{"compound": "ScRuPb2O6", "space_group": "P21/c", "system": "neutral Sc vacancy, 40-atom cell", "method": "HSEsol", "remark": "not the ground state", "net spin moment of the cell [μB]": 9.002, "largest spin moment on one atom [μB]": 1.528}
{"compound": "Ti₃Zn₂N(001) slab", "space_group": "P4₁32, no. 213", "system": "10.1 Å film", "method": "vdW-DF3-opt2", "work function [eV]": 3.99}
{"compound": "CaBiO₃", "space_group": "C2/c, no. 15", "system": "neutral Bi monovacancy (site 1 of 2), 40-atom cell, from the pure elements", "method": "GGA-PBEsol", "defect formation energy [eV]": 5.26}
{"compound": "FeBi₂SnO₆", "space_group": "P2₁/c, no. 14", "method": "r2SCAN+rVV10", "largest spin moment on one atom [μB]": 3.535}